DFT results

| Crystal | Space group | Theory | Result |
|---|---|---|---|
| La2FeC2 | C2/m | DFT (r2SCAN) | states at the Fermi level 0.35 per eV per atom |
| C5H4Br13Cu5N | P-1 | r2SCAN+rVV10 | other spins edge below the valence band top 0.30 eV; other spins edge above the conduction band bottom 0.12 eV |